Relaxed structures from a DFT study of Zn on Al's site near the interface of amorphous Al2O3 on amorphous InGa3Zn2O8

They can include metastable forms and reference structures, such as a clean host or a free molecule. Learned potentials proposed many of the starting structures, and made any amorphous part.

A periodic cell (Al103Ga60In20O316Zn41, net moment 1 μB), relaxed in HSE06:
540
Lattice="11 11 0 -11 11 0 0 0 25.3497" pbc="T T T"
Ga -2.626 3.923 0.218
O -3.132 9.36 0.227
O 7.864 9.363 0.223
Ga -2.637 14.939 0.222
O 0.278 9.903 0.279
O 0.274 20.9 0.268
In 2.529 3.894 0.4
In 2.524 14.904 0.405
O -5.374 7.192 0.736
O 5.606 7.192 0.692
Zn -3.458 11.303 0.696
Zn 7.533 11.305 0.691
Zn -7.412 11.683 0.674
Zn 3.591 11.692 0.67
Ga -1.414 9.08 0.924
Ga -5.46 16.238 0.939
Ga 5.54 16.238 0.944
Ga -1.42 20.082 0.927
Ga 3.441 7.332 0.974
Ga 3.428 18.336 0.987
O -2.045 5.477 1.141
O 3.685 5.464 1.114
O -2.058 16.492 1.146
O 3.683 16.471 1.122
In -0.018 6.185 1.24
O 1.515 7.716 1.175
O -5.212 14.182 1.193
O 5.784 14.182 1.196
In -0.03 17.191 1.233
O 1.504 18.718 1.176
O -2.01 2.845 1.593
O -2.025 13.86 1.599
O 0.346 0.987 1.731
Zn -0.061 2.876 1.654
O -7.72 10.124 1.746
O 3.285 10.13 1.738
O 0.341 12 1.735
O -8.031 13.306 1.674
O 2.968 13.312 1.671
Zn -0.077 13.885 1.659
Zn -9.565 9.705 1.882
Zn 1.445 9.693 1.882
O -2.018 10.538 2.143
O 8.983 10.539 2.143
O -4.718 11.343 2.185
O 6.285 11.349 2.189
O 0.746 4.476 2.345
O -1.123 7.792 2.323
O 0.74 15.487 2.337
O -1.123 18.798 2.331
Ga -4.951 13.087 2.605
Ga 6.048 13.094 2.61
O 3.934 7.823 2.737
O -5.009 5.505 2.78
Zn -2.694 6.408 2.759
O -7.072 7.823 2.751
O -5.01 16.513 2.771
Zn -2.693 17.412 2.775
O -3.748 7.996 3.108
O 7.248 8.003 3.086
Ga -0.707 11.383 3.128
Ga 10.292 11.387 3.132
Zn -2.306 3.662 3.271
Ga -5.386 7.284 3.295
Ga 5.614 7.29 3.297
Zn -2.328 14.667 3.281
Ga 3.856 9.885 3.446
Ga -7.149 9.88 3.456
In -3.711 10.003 3.468
In 7.293 10.007 3.469
Ga -8.171 13.018 3.457
Ga 2.826 13.024 3.452
O 0.379 9.839 3.583
O 0.38 20.846 3.594
O -6.341 13.532 3.849
O 0.958 6.727 3.882
O -3.717 13.422 3.935
O 7.286 13.438 3.932
O 4.656 13.539 3.853
Zn -6.219 15.566 3.89
Zn 4.777 15.574 3.902
O 0.959 17.738 3.891
Ga -0.279 8.078 3.951
Ga -0.28 19.086 3.961
Ga 1.273 4.816 4.079
O -8.129 11.358 4.139
O 2.874 11.363 4.132
Ga 1.264 15.829 4.071
O -0.989 1.833 4.288
O -2.301 5.232 4.292
Zn 2.814 7.135 4.28
O -0.991 12.824 4.285
O -2.311 16.233 4.307
Zn 2.815 18.138 4.3
O -5.579 9.762 4.39
O 5.423 9.761 4.382
O 1.771 2.955 4.582
O 1.759 13.96 4.569
O 3.114 5.209 4.654
O 3.106 16.209 4.66
O -8.038 8.919 5.019
O 2.959 8.918 5
O -2.382 10.66 4.957
O 8.626 10.667 4.956
O -5.865 7.212 5.129
O 5.134 7.219 5.12
Zn -9.395 10.338 5.122
Zn 1.604 10.339 5.104
Ga -2.689 12.505 5.212
Ga 8.308 12.512 5.206
O -0.951 8.019 5.625
Ga -5.518 13.441 5.555
Ga 5.479 13.448 5.557
O -5.085 15.242 5.603
O 5.906 15.252 5.613
O -0.945 19.031 5.641
O 0.535 4.696 5.822
O 0.532 15.706 5.814
Zn -0.305 2.915 5.888
Ga 4.614 8.845 5.945
Zn -0.3 13.921 5.86
Ga -6.379 8.843 5.958
O -4.351 12.153 6.126
O 6.645 12.154 6.114
In -3.191 4.976 6.186
In -3.184 15.971 6.218
Zn 4.825 5.845 6.371
Zn 4.815 16.861 6.407
O -2.254 2.854 6.492
In 2.439 3.85 6.528
O -2.236 13.842 6.496
In 2.442 14.867 6.506
Zn -0.238 6.337 6.584
Zn -0.23 17.345 6.599
In -1.882 9.554 6.699
In 9.133 9.577 6.714
O 0.609 10.299 6.701
O -6.954 13.422 6.73
O 4.042 13.438 6.727
O 0.622 21.298 6.728
O -6.448 10.429 6.998
O 4.54 10.433 6.976
O -3.896 9.154 7.243
O 7.114 9.177 7.235
O -1.81 5.721 7.443
Ga -4.674 10.802 7.38
Ga 6.306 10.81 7.371
O 0.947 2.486 7.476
O 1.353 7.061 7.469
O 0.958 13.489 7.45
O -1.785 16.706 7.464
O 1.348 18.064 7.506
O -4.68 5.991 7.644
O -4.665 17.014 7.601
O 3.662 5.076 7.709
O 4.246 8.043 7.748
O 3.637 16.077 7.726
O -6.755 8.031 7.763
Ga 0.881 8.754 7.773
Zn -9.498 11.632 7.78
Zn 1.498 11.624 7.752
Ga 0.883 19.758 7.81
O -2.14 11.243 8.088
O 8.885 11.263 8.096
O -0.868 8.813 8.436
Ga -6.547 12.894 8.434
Ga 4.434 12.915 8.436
In -2.953 13.206 8.481
In 8.037 13.213 8.472
O -0.867 19.846 8.477
Zn 2.933 6.712 8.638
Ga -7.117 9.757 8.665
Ga 3.873 9.768 8.651
O -4.87 12.138 8.705
O 6.116 12.16 8.687
Zn 2.908 17.694 8.701
In -4.807 7.794 8.78
In 6.206 7.808 8.756
O 2.059 9.48 8.937
O -7.85 11.724 8.897
O 3.144 11.722 8.862
Ga -5.528 15.82 8.898
Ga 5.449 15.814 8.938
O -8.925 9.474 8.967
O -3.854 14.992 9.007
O -3.879 3.979 9.09
Zn -2.213 5.141 9.217
Ga 0.37 13.748 9.222
Zn -2.19 16.142 9.243
Ga 0.378 2.749 9.279
O -1.359 3.226 9.507
O -1.35 14.216 9.541
O -5.509 9.664 9.644
O 5.491 9.686 9.611
O -6.468 14.279 9.629
O 0.272 0.872 9.73
O 0.258 11.873 9.694
O 4.48 14.283 9.652
O 1.695 3.952 9.773
Ga -1.414 10.956 9.797
Ga 9.594 10.953 9.812
O -6.138 6.283 9.943
O 4.939 6.29 9.913
O -3.166 7.2 9.927
Ga -1.462 7.864 9.879
O 1.608 14.95 9.86
O -3.184 18.256 9.943
Ga -1.477 18.899 9.923
O -0.795 6.221 10.283
Zn 1.938 11.054 10.348
O -0.847 17.246 10.33
Zn -9.061 11.034 10.378
O 2.344 6.912 10.648
Zn -4.715 11.232 10.578
Zn 6.276 11.242 10.555
O -2.785 12.023 10.57
O 8.195 12.024 10.553
O 2.235 17.894 10.72
Ga 3.137 3.325 10.811
Ga 3.08 14.332 10.838
O -1.247 9.452 10.937
O -1.232 20.472 10.988
In 0.874 5.391 11.099
In 0.773 16.404 11.222
O 3.014 9.836 11.338
O -8.021 9.827 11.402
O 2.44 12.737 11.528
In -1.865 2.61 11.639
O -8.52 12.786 11.585
Zn -3.247 6.304 11.733
Ga 4.331 6.432 11.667
In -1.849 13.623 11.677
Zn -3.262 17.324 11.737
Ga 4.321 17.392 11.727
O 0.117 3.322 11.858
Ga 2.223 8.329 11.893
O 3.587 4.674 11.997
O 3.521 15.659 12.048
Ga 2.198 19.314 11.962
O -5.681 12.03 12.072
O 5.322 12.019 12.07
O -0.03 14.569 12.066
O -2.838 15.475 12.134
O -2.728 4.483 12.19
O -5.002 6.929 12.364
O 5.989 6.976 12.369
Zn -7.366 11.23 12.567
Zn 3.67 11.171 12.565
Ga 0.961 1.614 12.745
O -0.801 1.005 12.754
Ga -1.185 9.062 12.774
O -0.71 12.077 12.804
Ga 1.069 12.523 12.811
Ga -1.18 20.097 12.844
O -2.556 7.824 12.923
O 0.619 8.336 12.907
O -2.555 18.86 12.946
O 3.466 7.495 13.013
O 3.467 18.477 13.043
O 0.598 19.33 13.001
O 0.866 5.656 13.122
O 0.656 16.653 13.317
Ga -4.803 12.859 13.411
Ga 6.172 12.87 13.415
Ga -4.32 8.216 13.535
Ga 6.692 8.267 13.527
O 1.957 11.042 13.538
O -9.091 11.144 13.521
O -2.966 13.108 13.602
O 8.023 13.169 13.635
O 5.962 14.675 13.631
Zn -0.084 4.138 13.683
Zn 4.184 4.248 13.732
O -4.994 14.664 13.717
O -4.439 10.016 13.784
O 6.551 10.064 13.804
Al -3.171 15.109 13.831
Al 0.131 15.064 13.831
Zn 4.102 15.169 13.79
Al -3.248 4.132 13.853
O 1.352 13.797 14.045
Al 0.787 7.028 14.143
O 0.979 2.627 14.298
O -1.306 10.001 14.346
Al 0.688 18.072 14.294
O 9.678 10.012 14.438
Ga 9.338 11.901 14.476
Ga -1.561 11.941 14.554
O -1.478 15.032 14.588
O -1.61 4.335 14.767
O -3.633 5.641 14.788
Al 3.749 7.525 14.836
O -3.508 16.628 14.792
Al -7.287 7.52 14.878
O 4.212 5.723 15.048
O -0.637 7.213 15.131
O -5.248 7.632 15.117
O 5.769 7.634 15.096
O -7.631 9.349 15.099
O 3.367 9.312 15.122
Al -8.995 10.526 15.14
O -5.476 12.356 15.117
O 5.505 12.385 15.124
O 4.169 16.714 15.053
Al 1.989 10.462 15.183
O 2.09 6.815 15.269
Al -4.518 10.831 15.311
Al 6.454 10.863 15.342
O 2.06 17.824 15.306
O -0.686 18.305 15.337
O 3.293 3.44 15.46
O 3.29 14.436 15.527
Al -2.138 6.315 15.571
Al -5.111 16.817 15.645
O -0.551 1.971 15.728
Al -5.178 5.824 15.697
Al -1.031 8.901 15.746
Al 1.481 13.515 15.824
Al -2.245 17.519 15.753
Al 1.649 2.591 15.944
Al 2.567 5.185 15.904
O -2.916 11.363 15.888
O 8.054 11.409 15.906
O -0.459 12.909 15.859
O 0.816 15.293 15.891
Al 2.513 16.14 15.872
Al -1.042 20.014 15.961
O 0.683 20.706 16.044
O -2.641 8.095 16.055
O 0.631 9.627 16.051
O -8.658 11.972 16.09
O 2.282 11.952 16.063
O -2.728 19.244 16.113
O 0.92 4.294 16.216
Al -6.17 13.707 16.151
Al 4.787 13.707 16.194
Al -1.158 3.66 16.435
Al -1.145 14.576 16.372
O -5.211 9.787 16.524
O 5.74 9.824 16.539
O -5.155 15.142 16.485
O 5.829 15.125 16.506
Al -4.304 8.203 16.722
Al -6.891 9.37 16.731
Al 6.599 8.238 16.756
Al 4.076 9.374 16.764
O -2.85 13.871 16.947
O -1.97 16.189 16.927
O -2.843 2.906 16.98
O -1.996 5.242 17.02
O -6.97 7.652 16.973
O 4.115 7.662 17.024
O -4.343 6.38 17.239
O -4.261 17.394 17.177
Al -3.656 4.452 17.398
Al -3.626 15.417 17.362
Al -2.941 12.204 17.457
Al 8.035 12.241 17.484
O 2.731 5.337 17.645
O 2.891 10.191 17.645
O 2.627 16.306 17.614
O -8.039 10.193 17.669
O 4.362 12.927 17.675
O -6.602 12.967 17.656
O 1.647 2.533 17.845
Al 1.128 9.608 17.808
O 1.608 13.58 17.777
Al 1.2 20.64 17.77
Al 2.725 12.018 17.932
Al -8.215 12.012 17.951
Al 2.905 17.983 18.144
O -0.743 20.135 18.096
O -0.605 3.462 18.216
Al 1.251 4.388 18.235
Al 2.959 7.007 18.18
O -0.61 14.484 18.196
O 1.455 18.974 18.234
O 1.486 7.948 18.252
O -0.683 9.116 18.276
O -4.372 11.626 18.32
O 6.621 11.635 18.341
Al 1.258 15.343 18.349
O -4.028 8.565 18.447
O 9.476 11.842 18.445
O 6.91 8.55 18.482
O -1.558 11.825 18.49
Al -0.002 12.821 18.549
Al 0.035 1.831 18.618
O 0.178 5.756 18.6
O -10.018 11.211 18.62
O 0.969 11.237 18.597
O 0.196 16.743 18.596
Al -3.671 17.849 18.935
Al -1.469 5.092 18.996
Al -3.67 6.86 18.953
Al -0.177 7.456 19.012
Al -1.46 16.074 18.951
Al -0.175 18.451 18.956
O -3.426 4.783 19.122
O -3.411 15.794 19.078
O -1.926 17.88 19.075
O -1.938 6.876 19.185
Al -5.757 12.57 19.204
Al 5.203 12.553 19.225
Al 9.564 10.28 19.332
Al -4.52 10.076 19.372
Al 6.459 10.073 19.418
Al -1.456 10.273 19.393
O 4.787 9.376 19.631
O -6.165 9.358 19.655
O -7.485 11.942 19.669
O 3.466 11.929 19.684
O 3.568 6.827 19.803
O 3.536 17.813 19.764
O 1.953 4.282 20.043
O -4.958 6.463 20.111
O 6.056 6.452 20.105
O -4.936 13.92 20.129
O 6.019 13.922 20.141
O 1.966 15.258 20.07
O -2.96 10.088 20.246
O 8.07 10.123 20.21
O 0.573 1.895 20.308
O 0.556 12.925 20.258
Al -9.913 11.141 20.503
Al 1.063 11.177 20.494
Al -4.768 15.709 20.527
Al 6.223 15.715 20.532
Al -6.005 7.844 20.65
Al 4.996 7.854 20.627
O -8.784 9.747 20.605
O 2.153 9.748 20.598
O -5.186 11.477 20.617
O 5.808 11.474 20.629
O -1.119 4.686 20.703
O 0.281 7.487 20.722
Al -7.105 10.483 20.677
Al 3.832 10.453 20.686
O -1.14 15.718 20.674
O 0.268 18.512 20.673
Al 3.029 5.502 20.808
O -0.496 10.39 20.825
Al 3.022 16.511 20.813
O -0.467 21.332 20.775
Al 1.421 3.071 21.232
Al 1.393 14.051 21.252
O 4.452 4.594 21.377
O 4.448 15.625 21.399
Al 1.814 8.157 21.548
O 6.349 8.647 21.548
Al -4.334 12.826 21.479
Al 6.651 12.833 21.479
Al 0.121 16.842 21.525
Al 1.816 19.151 21.533
Al 0.156 5.814 21.561
O -4.674 8.595 21.645
O 1.921 6.266 21.942
O -7.322 8.184 21.891
O 3.687 8.261 21.879
Al -3.306 9.571 21.905
Al 7.713 9.607 21.874
O 1.876 17.256 21.917
O -3.74 4.89 22.042
O -2.66 13.351 21.979
O 8.326 13.361 21.967
O -3.729 15.881 22.032
Al -2.061 4.222 22.149
Al -2.041 15.222 22.148
O -8.22 13.44 22.239
O -9.895 11.375 22.295
O 1.103 11.429 22.288
O 2.769 13.474 22.262
O 0.556 4.016 22.405
O 0.483 14.994 22.392
O -6.986 10.932 22.483
O 3.999 10.953 22.48
Al -0.285 10.197 22.614
Al -6.779 14.385 22.65
Al -0.287 21.176 22.596
O -1.814 9.06 22.73
Al 4.219 14.407 22.663
O -1.817 20.068 22.713
O -1.121 6.024 22.79
O 7.2 11.117 22.844
O -5.288 13.456 22.841
O 5.704 13.464 22.847
O -1.136 17.047 22.764
O -3.805 11.102 22.857
O 0.906 8.847 23.048
Al -8.424 11.821 23.042
Al 2.574 11.847 23.048
O 0.894 19.816 23.036
O 5.088 6.422 23.389
Al -4.35 16.779 23.434
Al -4.348 5.779 23.453
O -5.918 6.402 23.47
Al -1.666 7.475 23.548
Al -6.703 7.924 23.491
Al 4.29 7.935 23.473
Al -5.53 10.809 23.525
Al 5.466 10.824 23.505
Al -2.477 12.363 23.464
Al 8.529 12.382 23.458
Al -1.674 18.486 23.541
O -1.671 3.751 23.93
O -0.974 11.487 23.886
O 10.025 11.487 23.868
O -1.682 14.787 23.945
O -3.338 7.116 24.04
O -3.346 18.124 24.02
Al 0.093 3.978 24.063
O 5.471 9.16 24.12
Al 0.083 14.98 24.068
O -5.541 9.154 24.162
O -6.891 14.486 24.409
O 4.11 14.492 24.422
O 2.965 8.033 24.632
O 2.961 19.035 24.64
O -8.843 11.562 24.695
O 2.153 11.571 24.699
O -4.297 4.589 24.833
Al 1.129 8.399 24.782
Al -5.235 13.591 24.762
Al 5.765 13.596 24.767
O -4.309 15.599 24.824
Al 1.125 19.393 24.778
O -5.83 11.867 24.9
O 5.175 11.866 24.897
O -3.418 12.912 24.866
O 7.582 12.915 24.865
O 0.971 5.153 25.019
O -0.653 7.709 24.99
Al 6.651 8.201 25.045
O 0.969 16.161 25.008
O -0.666 18.711 24.988
O 0.567 2.6 25.063
Al -4.346 8.193 25.065
O 0.559 13.607 25.07
Al 0.443 0.757 25.211
Al 0.443 11.764 25.224
